With MACE-MPA-0 (machine-learned potential), we obtain for Hg3SSe2 (Cc) a formation energy per atom of -0.2 eV atom⁻¹.